When H_ad–Re_Mo complex, free-standing 2H-phase MoS2 single layer is calculated with dielectric-dependent range-separated hybrid r2SCAN, the q at EF = E_VBM + Eg/2 is 0.00 e, the maximum stable charge state is 2 e and the lowest stable charge state is 0.00 e.